Simulation summary

At the r2SCAN+rVV10 level, AlBi₂K₃ (Ibam) shows a heat of formation of -0.45 eV atom⁻¹.

At the r2SCAN+rVV10 level, GaLaP (C2/m) shows a heat of formation of -1.14 eV atom⁻¹.

According to r2SCAN, Ca₂InPt₃Si₄ (P4̄m2) has a heat of formation of -0.83 eV atom⁻¹.

At the r2SCAN+rVV10 level, GeTe₅Y₅ (C2/m) shows a heat of formation of -1.60 eV atom⁻¹.

According to r2SCAN, La₂NNiPt (P4/mmm) has a heat of formation of -1.03 eV atom⁻¹.

At the r2SCAN+rVV10 level, SbAs3 (R3m) shows a heat of formation of 0.02 eV atom⁻¹.

According to r2SCAN, Mg3Zr2Cu4 (P-3m1) has a heat of formation of -0.09 eV atom⁻¹.

At the r2SCAN+U level, VOF2 (P1) shows a heat of formation of -2.85 eV atom⁻¹.